Formula	Space group	Case	Theory	Remark	Result
monoclinic Bi3SbSe3Te3	Pm	two-dimensional (2D) nanosheet, 1-layer	PBE+D3(BJ)	-	theoretical minimum vertical band gap 1.192 eV
tetragonal Ti2LiO4	I4_1/amd	neutral Ti vacancy, 28-atom supercell, referenced to the pure elements	r2SCAN	-	E_f 3.32 eV
MgGeBr6	-	two-dimensional (2D) nanosheet	HSE06@PBE	-	theoretical widest gap in the density of states around E_F 3.802 eV; theoretical electronic gap between occupied and empty levels 2.588 eV
orthorhombic Ga2NbTi(110)	Pmmm	11.4 Å thick film	PW91	doubtful: it includes the strain energy of another functional's geometry	surface energy 1.43 J/m²
monoclinic Nb2TaP3	Cm	-	PBEsol	-	unit cell dimension a 11.77 angstrom; b-axis length 3.313 angstrom; lattice parameter c 9.952 angstrom
tetragonal Co2B(101)	I4/mcm	8.0 Å thick film	PBEsol	-	work function 4.82 eV
orthorhombic NbTaLi2O6(010)	Amm2	9.8 Å thick film	HSE06@PBE	-	valence band maximum below the vacuum level 8.77 eV
rhombohedral ordered PdTe1.75Se0.25	R3	-	PBEsol	-	N(E) within ~0.4 eV of E_F 0.524 states/eV per atom; ΔE_mix vs. Pa-3 PdSe2 and Pa-3 PdTe2 6.236 meV atom⁻¹
hexagonal PtSrAs(11-20)	P6_3/mmc	6.4 Å thick film	PW91	-	N(E) within ~0.4 eV of E_F 0.878 states/eV per atom
cubic WK2Br6	Fm-3m	-	PBE	-	atomic volume 32.6 A^3/atom
tetragonal Sn3Zn2HgP6	P-4m2	Sn-site Nb (site 2 of 2), 1 in every 6 substituted	r2SCAN	doubtful: the moment doesn't fit the electron count, so bands are partly filled on this k-mesh	net spin magnetisation per cell 0.778 Bohr magnetons; maximum site-projected spin moment 0.587 Bohr magnetons
trigonal WTaC(11-20)	P3m1	6.1 Å thick film	PBEsol	-	mean nearest-neighbour distance 2.085 angstrom; extent of the slab's atomic coordinates along the surface normal 4.661 angstrom; minimum nearest-neighbour distance 2.037 angstrom